First-principles data

NiSi (P63/mmc), started as NiAs type / PET-OMat-S (machine-learned potential) / ΔE relative to P213 22.30 meV/atom